Formula, Symmetry, Method, Result
Ti6Cd2LiC3, Cm, PET-OMat-S (machine-learned potential), shear modulus (Hill average) 49.37 GPa; Young's modulus (Hill average) 126.7 GPa; highest zone-centre vibration of the computed cell 671.1 cm⁻¹; energy of mixing from LiTi2C and CdTi2C in the R3m structure -33.22 meV/atom; Poisson's ratio (Hill average) 0.283; longitudinal speed of sound in a polycrystal 5.651 km/s
HgCdMgSe3, P-4m2, PET-OMAD-S (machine-learned potential), shear modulus (Hill average) 13.44 GPa; Young's modulus (Hill average) 36.92 GPa; elastic constant C11 71.67 GPa; elastic constant C12 32.17 GPa; elastic constant C13 43.28 GPa; elastic constant C33 55.88 GPa
Ag2Al2S2TeSe, P1, PET-OMAD-S (machine-learned potential), shear modulus (Hill average) 18.10 GPa; Young's modulus (Hill average) 49.17 GPa; Poisson's ratio (Hill average) 0.358; longitudinal speed of sound in a polycrystal 4.148 km/s; transverse speed of sound in a polycrystal 1.950 km/s; elastic Debye temperature 227.9 K
Hg2LiBSe4, I-4, DFT-PBEsol, shear modulus (Hill average) 19.53 GPa; Young's modulus (Hill average) 51.88 GPa; elastic constant C11 70.36 GPa; elastic constant C12 44.30 GPa; elastic constant C13 40.00 GPa
Sr2Ag4AlPbGe2, C2, PET-MAD-S 1.6 (machine-learned potential), shear modulus (Hill average) 28.67 GPa; Young's modulus (Hill average) 73.62 GPa; highest zone-centre vibration of the computed cell 265.1 cm⁻¹; energy of mixing from SrAg2PbGe and SrAg2AlGe in the Imm2 structure -10.75 meV/atom; Poisson's ratio (Hill average) 0.284; longitudinal speed of sound in a polycrystal 3.656 km/s
Sc2O2S (scandium oxysulfide), Immm, MACE-MPA-0 (machine-learned potential), shear modulus (Hill average) 46.55 GPa; Young's modulus (Hill average) 120.2 GPa; highest zone-centre vibration of the computed cell 547.1 cm⁻¹; Poisson's ratio (Hill average) 0.292; longitudinal speed of sound in a polycrystal 7.031 km/s; transverse speed of sound in a polycrystal 3.813 km/s
TaHfB4, Pmmm, SevenNet-l3i5 (machine-learned potential), shear modulus (Hill average) 153.0 GPa; Young's modulus (Hill average) 387.0 GPa; Poisson's ratio (Hill average) 0.265; longitudinal speed of sound in a polycrystal 6.418 km/s; transverse speed of sound in a polycrystal 3.630 km/s; elastic Debye temperature 565.5 K
SrAu5, F-43m, PET-MAD-S 1.6 (machine-learned potential), shear modulus (Hill average) 24.62 GPa; Young's modulus (Hill average) 68.27 GPa; elastic constant C11 125.7 GPa; elastic constant C12 87.74 GPa; elastic constant C44 29.28 GPa; Poisson's ratio (Hill average) 0.387
Cu2SiSe3, Cmc21, PET-OMat-S (machine-learned potential), shear modulus (Hill average) 28.59 GPa; Young's modulus (Hill average) 74.79 GPa; Poisson's ratio (Hill average) 0.308; longitudinal speed of sound in a polycrystal 4.497 km/s; transverse speed of sound in a polycrystal 2.368 km/s; elastic Debye temperature 284.4 K
ZnTa2O6, Imm2, MACE-MPA-0 (machine-learned potential), shear modulus (Hill average) 70.61 GPa; Young's modulus (Hill average) 186.2 GPa; Poisson's ratio (Hill average) 0.319; longitudinal speed of sound in a polycrystal 5.854 km/s; transverse speed of sound in a polycrystal 3.019 km/s; elastic Debye temperature 434.1 K
BiCa3BaTe2Br, Immm, PET-OMat-S (machine-learned potential), shear modulus (Hill average) 17.28 GPa; Young's modulus (Hill average) 43.09 GPa; highest zone-centre vibration of the computed cell 157.4 cm⁻¹; energy of mixing from Ba4BiTe2Br and Ca4BiTe2Br in the I4/mmm structure 37.46 meV/atom; Poisson's ratio (Hill average) 0.247; longitudinal speed of sound in a polycrystal 3.340 km/s
BiSbV2O8, P2, DFT-PBEsol, shear modulus (Hill average) 17.49 GPa; Young's modulus (Hill average) 39.14 GPa; highest zone-centre vibration of the computed cell 881.9 cm⁻¹; energy of mixing from BiVO4 and SbVO4 in the C2 structure 5.412 meV/atom; longitudinal speed of sound in a polycrystal 2.858 km/s; transverse speed of sound in a polycrystal 1.880 km/s
ordered Cd0.75Zn0.25Se0.5Te0.5, R3m, DFT-PBEsol, shear modulus (Hill average) 16.81 GPa; Young's modulus (Hill average) 45.17 GPa; elastic constant C11 74.70 GPa; elastic constant C12 36.17 GPa; elastic constant C13 32.78 GPa
Pd2InGa, P4/mmm, DFT-HSE06, shear modulus (Hill average) 39.46 GPa; Young's modulus (Hill average) 107.9 GPa; elastic constant C11 173.9 GPa; elastic constant C12 121.3 GPa; elastic constant C13 114.5 GPa; elastic constant C33 172.9 GPa
In2CuAgTe4, I-42m, DFT (LDA), shear modulus (Hill average) 17.91 GPa; Young's modulus (Hill average) 48.49 GPa; elastic constant C11 70.26 GPa; elastic constant C12 47.28 GPa; elastic constant C13 48.16 GPa; elastic constant C33 69.70 GPa
AuK2Br4, P4/mmm, DFT-HSE06, shear modulus (Hill average) 5.74 GPa; Young's modulus (Hill average) 14.65 GPa; elastic constant C11 22.62 GPa; elastic constant C12 6.96 GPa; elastic constant C13 4.95 GPa; elastic constant C33 19.56 GPa
Sc4S3O5, Cm, DFT-PBEsol, shear modulus (Hill average) 23.93 GPa; Young's modulus (Hill average) 60.22 GPa; highest zone-centre vibration of the computed cell 714.6 cm⁻¹; Poisson's ratio (Hill average) 0.258; longitudinal speed of sound in a polycrystal 4.865 km/s; transverse speed of sound in a polycrystal 2.777 km/s
ZnCdHg2Te4, P-42m, vdW-DF3-opt2, shear modulus (Hill average) 13.58 GPa; Young's modulus (Hill average) 36.65 GPa; elastic constant C11 51.32 GPa; elastic constant C12 35.28 GPa; elastic constant C13 35.01 GPa; elastic constant C33 51.07 GPa
Ti2Pd3Ag, P4mm, MACE-MPA-0 (machine-learned potential), shear modulus (Hill average) 46.19 GPa; Young's modulus (Hill average) 125.2 GPa; elastic constant C11 170.8 GPa; elastic constant C12 151.2 GPa; elastic constant C13 105.8 GPa; elastic constant C33 229.9 GPa
RbMg4PAs2, P4/mmm, PET-MAD-S 1.6+D3(BJ) (machine-learned potential), shear modulus (Hill average) 21.36 GPa; Young's modulus (Hill average) 52.39 GPa; elastic constant C11 91.44 GPa; elastic constant C12 15.41 GPa; elastic constant C13 10.01 GPa; elastic constant C33 47.98 GPa
Au2ScYGe2, P3m1, MACE-MPA-0 (machine-learned potential), shear modulus (Hill average) 39.31 GPa; Young's modulus (Hill average) 102.1 GPa; elastic constant C11 148.8 GPa; elastic constant C12 85.67 GPa; elastic constant C13 51.12 GPa; elastic constant C33 110.0 GPa
Mg2La2Pd, I4/mmm, PET-OMAD-S (machine-learned potential), shear modulus (Hill average) 12.96 GPa; Young's modulus (Hill average) 35.36 GPa; elastic constant C11 50.80 GPa; elastic constant C12 37.65 GPa; elastic constant C13 40.09 GPa; elastic constant C33 55.70 GPa
MnCuCaGe2, I-4m2, PET-OMat-S (machine-learned potential), shear modulus (Hill average) 40.70 GPa; Young's modulus (Hill average) 102.3 GPa; elastic constant C11 122.6 GPa; elastic constant C12 29.13 GPa; elastic constant C13 50.93 GPa; elastic constant C33 127.8 GPa
Be3CdZn2Te6, P3m1, PET-OMat-S (machine-learned potential), shear modulus (Hill average) 23.92 GPa; Young's modulus (Hill average) 61.25 GPa; elastic constant C11 77.44 GPa; elastic constant C12 31.31 GPa; elastic constant C13 24.10 GPa; elastic constant C33 106.5 GPa